With HSE06 on r2SCAN geometries, we obtain for the nearest metal to an H on metal at an O vacancy holding two H (charge +2) in amorphous oxide with a metal composition of In:Ga:Zn = 4:1:1 (remark: such values missed their lab check, which had only other elements; a learned potential made the glass; some sites aren't minima in HSE06; some sites include a lasting rearrangement of the glass) a size of the quadrupole coupling C_Q of ¹¹⁵In (mean over 6 sites where that is In) of 189 MHz, a size of the quadrupole coupling C_Q of ¹¹⁵In (lowest of 6 sites where that is In) of 110 MHz, a size of the quadrupole coupling C_Q of ¹¹⁵In (highest of 6 sites where that is In) of 299 MHz, a scatter (1σ) of the size of the quadrupole coupling C_Q of ¹¹⁵In (over 6 sites where that is In) of 91 MHz, a size of the quadrupole coupling C_Q of ¹¹⁵In (mean over the 3 sites where it's bonded to 4 O and 1 H) of 264 MHz and a size of the quadrupole coupling C_Q of ¹¹⁵In (mean over the 3 sites where it's bonded to 5 O and 1 H) of 113 MHz.
With HSE06 on r2SCAN geometries, we obtain for a metal with a share of the trapped electrons at an O vacancy holding one H (charge -1; with two electrons trapped on metals) in a-InGaZnO$_4$ model prepared by cooling at 3 K/ps (remark: such values missed their lab check, which had only other elements; a learned potential made the glass; some sites may ionize in a larger cell; some sites include a lasting rearrangement of the glass; most sites are probably less stable than at charge +1) a size of the quadrupole coupling C_Q of ¹¹⁵In (mean over the 6 sites where it's bonded to 5 O) of 209 MHz.